Calculated properties

Crystal & Symmetry & Functional & Result \\
\hline
Ba2NiPtO6 & #225 & r2SCAN+U & number of electrons in occupied 5p states per Ba atom 5.9; band center ε_5p − EF of occupied Ba states -10.68 eV; number of electrons in occupied 3d states per Ni atom 8.1; band center ε_3d − EF of occupied Ni states -3.73 eV; number of electrons in occupied 5d states per Pt atom 7.2; band center ε_5d − EF of occupied Pt states -5.33 eV \\
MgPd6In8 & #148 & r2SCAN meta-GGA & number of electrons in occupied 4d states per Pd atom 9.4; band center ε_4d − EF of occupied Pd states -3.37 eV; number of electrons in occupied 5s states per In atom 1.1; band center ε_5s − EF of occupied In states -6.06 eV; number of electrons in occupied 5p states per In atom 2.1; band center ε_5p − EF of occupied In states -3.32 eV \\
Pt7GaGe2Bi2 & #139 & r2SCAN meta-GGA & number of electrons in occupied 5d states per Pt atom 9.0; band center ε_5d − EF of occupied Pt states -3.25 eV; number of electrons in occupied 4s states per Ga atom 1.2; band center ε_4s − EF of occupied Ga states -6.95 eV; number of electrons in occupied 4p states per Ga atom 2.2; band center ε_4p − EF of occupied Ga states -4.55 eV \\
Hf2MoCo & P4/mmm & r2SCAN meta-GGA & number of electrons in occupied 5d states per Hf atom 3.0; band center ε_5d − EF of occupied Hf states -2.06 eV; number of electrons in occupied 4d states per Mo atom 5.4; band center ε_4d − EF of occupied Mo states -1.63 eV; number of electrons in occupied 3d states per Co atom 7.8; band center ε_3d − EF of occupied Co states -2.13 eV \\
HfVAl & #38 & r2SCAN meta-GGA & number of electrons in occupied 5d states per Hf atom 3.0; band center ε_5d − EF of occupied Hf states -1.61 eV; number of electrons in occupied 3d states per V atom 3.9; band center ε_3d − EF of occupied V states -1.35 eV; number of electrons in occupied 3p states per Al atom 2.5; band center ε_3p − EF of occupied Al states -2.96 eV \\
Na5Co3F12 & P-62m & r2SCAN+U & number of electrons in occupied 3d states per Co atom 7.0; band center ε_3d − EF of occupied Co states -3.59 eV; number of electrons in occupied 2p states per F atom 5.7; band center ε_2p − EF of occupied F states -3.82 eV \\
FrK2Yb(PO4)2 & #164 & r2SCAN meta-GGA & number of electrons in occupied 3p states per P atom 1.1; DOS-weighted average of E − E_VBM over occupied P 3p states -4.90 eV; number of electrons in occupied 2p states per O atom 5.1; DOS-weighted average of E − E_VBM over occupied O 2p states -2.58 eV \\
ScTi2 & P-62m & r2SCAN meta-GGA & number of electrons in occupied 3d states per Sc atom 2.0; band center ε_3d − EF of occupied Sc states -1.17 eV; number of electrons in occupied 3d states per Ti atom 2.9; band center ε_3d − EF of occupied Ti states -1.03 eV \\
Au8InSb2 & #2 & r2SCAN meta-GGA & number of electrons in occupied 5d states per Au atom 9.7; band center ε_5d − EF of occupied Au states -4.56 eV; number of electrons in occupied 5s states per In atom 1.7; band center ε_5s − EF of occupied In states -4.61 eV; number of electrons in occupied 5p states per In atom 1.7; band center ε_5p − EF of occupied In states -4.05 eV \\
Cs2KRuCl6 & #225 & r2SCAN+rVV10 & number of electrons in occupied 5p states per Cs atom 6.0; DOS-weighted average of E − E_VBM over occupied Cs 5p states -7.74 eV; number of electrons in occupied 3p states per K atom 6.0; DOS-weighted average of E − E_VBM over occupied K 3p states -13.11 eV; number of electrons in occupied 4d states per Ru atom 6.5; DOS-weighted average of E − E_VBM over occupied Ru 4d states -2.37 eV \\
C18H4F10N2O & P1 & r2SCAN+rVV10 & number of electrons in occupied 2p states per N atom 3.4; DOS-weighted average of E − E_VBM over occupied N 2p states -3.72 eV; number of electrons in occupied 2p states per F atom 5.2; DOS-weighted average of E − E_VBM over occupied F 2p states -6.65 eV \\
La2Pd3Zn2 & #63 & r2SCAN meta-GGA & number of electrons in occupied 5d states per La atom 2.2; band center ε_5d − EF of occupied La states -2.56 eV; number of electrons in occupied 4f states per La atom 0.2; band center ε_4f − EF of occupied La states -2.11 eV; number of electrons in occupied 4d states per Pd atom 9.4; band center ε_4d − EF of occupied Pd states -3.29 eV \\
Ag2InSbS4 & #31 & r2SCAN+rVV10 & number of electrons in occupied 4d states per Ag atom 9.8; DOS-weighted average of E − E_VBM over occupied Ag 4d states -2.95 eV; number of electrons in occupied 5s states per In atom 1.0; DOS-weighted average of E − E_VBM over occupied In 5s states -6.71 eV; number of electrons in occupied 5p states per In atom 1.6; number of electrons in occupied 5s states per Sb atom 1.8 \\
KCuMnBr5 & #15 & r2SCAN+U+rVV10 & number of electrons in occupied 4p states per Br atom 5.6; band center ε_4p − EF of occupied Br states -2.31 eV \\
Zr3VZn8 & #160 & r2SCAN meta-GGA & number of electrons in occupied 4d states per Zr atom 3.6; band center ε_4d − EF of occupied Zr states -1.76 eV; number of electrons in occupied 3d states per V atom 4.0; band center ε_3d − EF of occupied V states -1.54 eV; number of electrons in occupied 3d states per Zn atom 9.9; band center ε_3d − EF of occupied Zn states -7.52 eV \\
Sr2MgIr4Sb3 & #115 & r2SCAN meta-GGA & number of electrons in occupied 5d states per Ir atom 8.4; band center ε_5d − EF of occupied Ir states -2.70 eV; number of electrons in occupied 5s states per Sb atom 1.6; band center ε_5s − EF of occupied Sb states -10.53 eV; number of electrons in occupied 5p states per Sb atom 3.6; band center ε_5p − EF of occupied Sb states -4.32 eV \\
FrNbTe3 & #186 & r2SCAN+rVV10 & number of electrons in occupied 4d states per Nb atom 4.1; band center ε_4d − EF of occupied Nb states -3.06 eV; number of electrons in occupied 5s states per Te atom 1.8; band center ε_5s − EF of occupied Te states -11.03 eV; number of electrons in occupied 5p states per Te atom 4.4; band center ε_5p − EF of occupied Te states -2.47 eV \\
Ti3Mn2Pd & #123 & r2SCAN meta-GGA & number of electrons in occupied 3d states per Ti atom 2.9; band center ε_3d − EF of occupied Ti states -1.94 eV; number of electrons in occupied 3d states per Mn atom 6.0; band center ε_3d − EF of occupied Mn states -1.43 eV; number of electrons in occupied 4d states per Pd atom 9.2; band center ε_4d − EF of occupied Pd states -4.14 eV \\
LiBaAlF6 & #14 & r2SCAN meta-GGA & number of electrons in occupied 5p states per Ba atom 5.9; DOS-weighted average of E − E_VBM over occupied Ba 5p states -8.34 eV; number of electrons in occupied 3p states per Al atom 0.5; DOS-weighted average of E − E_VBM over occupied Al 3p states -2.73 eV; number of electrons in occupied 2p states per F atom 5.8; DOS-weighted average of E − E_VBM over occupied F 2p states -1.39 eV \\
K2Sb4O11 & C2/m & r2SCAN meta-GGA & number of electrons in occupied 3p states per K atom 6.0; DOS-weighted average of E − E_VBM over occupied K 3p states -11.43 eV; number of electrons in occupied 5s states per Sb atom 0.7; DOS-weighted average of E − E_VBM over occupied Sb 5s states -7.83 eV; number of electrons in occupied 5p states per Sb atom 1.1; DOS-weighted average of E − E_VBM over occupied Sb 5p states -4.28 eV \\
La2Pd4Ga3Bi & #115 & r2SCAN meta-GGA & number of electrons in occupied 6p states per Bi atom 3.2; band center ε_6p − EF of occupied Bi states -3.48 eV \\
Rb2UBr5F & Cm & r2SCAN+U & number of electrons in occupied 4p states per Br atom 5.4; DOS-weighted average of E − E_VBM over occupied Br 4p states -2.01 eV; number of electrons in occupied 2p states per F atom 5.4; DOS-weighted average of E − E_VBM over occupied F 2p states -5.07 eV \\
Ba3Pa2As2O5 & I4/mmm & r2SCAN meta-GGA & number of electrons in occupied 4s states per As atom 1.7; DOS-weighted average of E − E_VBM over occupied As 4s states -9.15 eV; number of electrons in occupied 4p states per As atom 4.4; DOS-weighted average of E − E_VBM over occupied As 4p states -1.16 eV; number of electrons in occupied 2p states per O atom 4.7; DOS-weighted average of E − E_VBM over occupied O 2p states -4.57 eV \\
Cu2PtGa & #59 & r2SCAN meta-GGA & number of electrons in occupied 4p states per Ga atom 2.5; band center ε_4p − EF of occupied Ga states -4.43 eV \\
C12H16Cs2N12O16Zn & #12 & r2SCAN+rVV10 & number of electrons in occupied 2p states per O atom 4.8; DOS-weighted average of E − E_VBM over occupied O 2p states -2.82 eV; number of electrons in occupied 2p states per N atom 4.0; DOS-weighted average of E − E_VBM over occupied N 2p states -4.87 eV; number of electrons in occupied 1s states per H atom 0.4; DOS-weighted average of E − E_VBM over occupied H 1s states -7.21 eV \\
Pd8Sn2Bi & #12 & r2SCAN meta-GGA & number of electrons in occupied 6s states per Bi atom 1.7; band center ε_6s − EF of occupied Bi states -11.39 eV; number of electrons in occupied 6p states per Bi atom 3.1; band center ε_6p − EF of occupied Bi states -4.05 eV \\
Ce2GaNbN5 & Cmc21 & r2SCAN meta-GGA & number of electrons in occupied 4p states per Ga atom 0.9; band center ε_4p − EF of occupied Ga states -4.37 eV; number of electrons in occupied 4d states per Nb atom 2.9; band center ε_4d − EF of occupied Nb states -4.22 eV; number of electrons in occupied 2p states per N atom 4.0; band center ε_2p − EF of occupied N states -3.42 eV \\
C26H34N2O4 & #2 & r2SCAN+rVV10 & number of electrons in occupied 2p states per C atom 2.8; DOS-weighted average of E − E_VBM over occupied C 2p states -5.65 eV; number of electrons in occupied 1s states per H atom 0.7; DOS-weighted average of E − E_VBM over occupied H 1s states -5.75 eV; number of electrons in occupied 2p states per O atom 4.4; DOS-weighted average of E − E_VBM over occupied O 2p states -4.28 eV \\
Ca2Ag3Zn2 & C2/m & r2SCAN meta-GGA & number of electrons in occupied 4d states per Ag atom 9.9; band center ε_4d − EF of occupied Ag states -5.05 eV; number of electrons in occupied 3d states per Zn atom 10; band center ε_3d − EF of occupied Zn states -7.61 eV \\
Nb2CuGa3 & P63/mmc & r2SCAN meta-GGA & number of electrons in occupied 4d states per Nb atom 4.3; band center ε_4d − EF of occupied Nb states -2.11 eV; number of electrons in occupied 3d states per Cu atom 9.7; band center ε_3d − EF of occupied Cu states -3.86 eV; number of electrons in occupied 4s states per Ga atom 0.9; band center ε_4s − EF of occupied Ga states -7.87 eV \\
C15H16N2O3 & #2 & r2SCAN+rVV10 & number of electrons in occupied 2p states per N atom 3.1; DOS-weighted average of E − E_VBM over occupied N 2p states -5.61 eV \\
Co6ZnAl5 & Cmmm & r2SCAN meta-GGA & number of electrons in occupied 3d states per Co atom 8.1; band center ε_3d − EF of occupied Co states -1.83 eV; number of electrons in occupied 3d states per Zn atom 9.9; band center ε_3d − EF of occupied Zn states -7.35 eV; number of electrons in occupied 3p states per Al atom 2.4; band center ε_3p − EF of occupied Al states -4.34 eV \\